formula, space group, method, remark, cell length a [Å], c lattice constant [Å], crystal density [g/cm³], mean nearest-neighbour (NN) spacing [Å], shortest interatomic distance [Å]
rhombohedral ZnMnTe2, R3m, PBEsol, not the ground state, 4.352, 21.35, 5.341, 2.651, 2.634